DFT results

formula, system, theory, remark, result
COOH adsorbed on Ru(10-15) precovered with 1.2 dmbd per nm², "1.69 nm² cell, dmbd: 2,3-dimethylbutadiene", rev-vdW-DF2, this method missed its lab check on clean surfaces, "formation energy taking H₂O(g), CH₄(g) and H₂(g) as reference states 0.70 eV"
CH2OH adsorbed on Ir(111) precovered with 1.9 acac per nm², "1.61 nm² cell, acac: acetylacetonate", rev-vdW-DF2, this method missed its lab check on clean surfaces, "formation energy taking CH₄(g), H₂O(g) and H₂(g) as reference states 0.71 eV"